Formula; Symmetry; System; Method; Remark; Result
Co3NiSi2; Pmn21; Ir substituting for Co (site 2 of 3), 1 in 12; HSE; doubtful: it includes the strain energy of another functional's geometry; substitution energy E_sub -0.6 eV
Mg2Zn3SSe4; #44; (010) face, 8.1 Å film; GAM; -; electron affinity (EA) 3.6 eV
Pd5Si; Cmcm; -; mBEEF; -; DOS near EF (about ±0.4 eV) 0.646 states/eV per atom
CuAl8; I4/mmm; (100) surface, 8.4 Å film; HISS; -; DOS near EF (about ±0.2 eV) 0.244 states/eV per atom
Ba2SeTe; #123; (110) face, 13.5 Å film; HSE; -; calculated Eg (direct) 2.555 eV
YCu3Al2; #65; lutetium-for-yttrium substitution, 1 in 6; r2SCAN+SOC; -; DOS near EF (about ±0.4 eV) 0.370 states/eV per atom
CaCu5-type YbNi5; -; platinum-for-nickel substitution (8-fold site), 1 in 30; SOGGA; doubtful: it includes the strain energy of another functional's geometry; substitution energy E_sub -0.7 eV
CsLaTe2; P63/mmc; neutral Te vacancy, 32-atom cell, from the pure elements; SevenNet-0 (machine-learned potential); -; ΔEf 2.3 eV
4H(a)-tantalum(IV) selenide; -; -; r2SCAN+D3(BJ)-ATM; -; DOS near EF (about ±0.4 eV) 0.636 states/eV per atom
CaPdGa2Ge; #107; (100) face, 4.1 Å film; r2SCAN+SOC; -; E_vac − EF 3.7 eV
Rb2PdH4; #139; (100) face, 15.0 Å film; r2SCAN+rVV10; doubtful: it includes the strain energy of another functional's geometry; surface energy γ 0.3 J/m2
orthorhombic silver indium diselenide; -; (010) face, 12.8 Å film; GGA-PBEsol; -; ionization potential (IP) 5.5 eV
SrScPt2In; #119; neutral platinum-site vacancy, 25-atom cell, from the pure elements; HSE; doubtful: it includes the strain energy of another functional's geometry; ΔEf 2.7 eV
K3NiO2; #136; (100) face, 12.0 Å film; GGA-PBEsol; -; surface energy γ 0.5 J/m2
Sc3PtAu2In3; #157; copper-for-gold substitution, 1 in 6; MACE-MPA-0 (machine-learned potential); -; substitution energy E_sub 1.0 eV
RbKAuAs; Ama2; (110) surface, 7.3 Å film; r²SCAN; doubtful: it includes the strain energy of another functional's geometry; surface energy γ 0.5 J/m2
Mo5Ag; #10; (100) face, 8.0 Å film; HISS; doubtful: it includes the strain energy of another functional's geometry; surface energy γ 3.1 J/m2
WAgCu; #107; -; r²SCAN; -; "lattice parameter along the a axis 2.729 Å; lattice parameter c 11.87 Å; density 13.35 g cm⁻³; ⟨dNN⟩ 2.671 Å; smallest interatomic separation 2.643 Å"
CuPSe; Pnma; Zn substituting for Cu, 1 in 8; r²SCAN; -; "lattice parameter along the a axis 11.50 Å; unit-cell parameter b 3.855 Å; lattice parameter c 5.307 Å; avg. dopant–NN distance (4 neighbors) 2.433 Å; relative change in volume per atom 1.360 %"
Rh2O3(II)-type iron sesquioxide; -; zinc-for-iron substitution, 1 in 16; r²SCAN; doubtful; total magnetic moment per cell 74 μB
Cs2SnHg2Te4; #12; (100) face, 8.1 Å film; LDA; -; ionization potential (IP) 4.6 eV
BaPt2Ga2; #129; (100) face, 6.7 Å film; LDA; -; E_vac − EF 3.4 eV
Mg3CuAl3Ge2; P-62m; (10-10) surface, 17.4 Å film; r²SCAN; -; surface energy γ 0.8 J/m2
InB3N4; #156; (11-20) face, 6.9 Å film; r²SCAN; -; surface energy γ -0.8 J/m2
SnGe2N4; Fd-3m; neutral Ge vacancy, 28-atom cell, from the pure elements; GGA-PBEsol; -; ΔEf 8.2 eV
CaCu2Zn3; #191; neutral calcium-site vacancy, 36-atom cell, from the pure elements; PET-MAD-S 1.6 (machine-learned potential); -; ΔEf 2.8 eV
YNbO4; I41/amd; -; GGA-PBEsol; -; formation enthalpy -3.2 eV atom⁻¹
CdO; P63/m; (0001) surface, 7.4 Å film; PBEsol+D3(BJ); -; electron affinity (EA) 4.7 eV
Fe5CoNi4; #123; (110) face, 5.2 Å film; MEAM (force field); -; surface energy γ 2.1 J/m2
Sc5Ni4Zn; #123; -; TASK; -; DOS near EF (about ±0.2 eV) 0.627 states/eV per atom
CuV2F12; -; O substituting for F (site 6 of 6) in a sheet, 8.33% O; HSE; -; "lattice parameter along the a axis 4.920 Å; unit-cell parameter b 5.324 Å; out-of-plane distance between the outermost atoms 6.966 Å; d_avg (doped site to nearest atom) 1.671 Å; relative variation of the area per atom -8.171 %"
Fe2NiB; Pnma; -; GGA-PBEsol; -; volume per atom 9 Å^3/atom